Calculated properties

## SSe3Ti2 (space group P2_1/m)
rVV10 results
theoretical band-gap energy: 0.00 eV

## CH4N2Se (space group Pmc21), at 2 GPa
r2SCAN+D3(BJ) results
volume: 10.1 Å³/atom

## Co2NNiPt (space group P4/mmm), P = 10 GPa
r²SCAN results
volume: 10.4 Å³/atom

## Zr2MoC2 (space group P-6m2)
r²SCAN results
volume: 14.5 Å³/atom

## TiV3Te8 (space group R-3m), spins 120° order
rVV10 results
electronic DOS in a window of about ±0.4 eV centered on the Fermi energy: 0.787 states/eV per atom
maximum atom-resolved spin moment: 1.198 Bohr magnetons
energy with respect to the calculation started from parallel spins: 39.02 meV per V atom

## P4S3Te3 (space group Cm)
rev-vdW-DF2 results
density ρ: 4.300 g cm⁻³
mean NN distance: 2.353 Å
lattice parameter a: 13.38 Å
b-axis length: 3.690 Å
lattice parameter c: 9.469 Å
lattice parameter β (conventional cell): 94.90 deg

## InTa7 (space group Cmmm), P = 6 GPa
HSE results
theoretical band-gap energy: 0.00 eV

## O5Sc2Sr2 (space group P4/mmm)
SCAN+rVV10 results
volume: 14.4 Å³/atom